First-principles data

Ti$_{3}$Zr in Imm2 by WC (remark: doubtful: it includes the strain energy of another functional's geometry) → mixing enthalpy (reference states: Zr and Ti, both in space group P63/mmc) 52.87 meV/atom